compound & space group & functional & onset energy of strong light absorption (abs. coeff. 10/μm) [eV] & power reflection coefficient at 589 nm [%] & refractive index at 589 nm & k at 589 nm & refractive index at 193 nm & k at 193 nm \\
\hline
LaBiO$_2$Te & P2$_1$/m, #11 & DFT (PBEsol) & 2.391 & 34.38 & 3.831 & 0.115 & 1.723 & 1.813 \\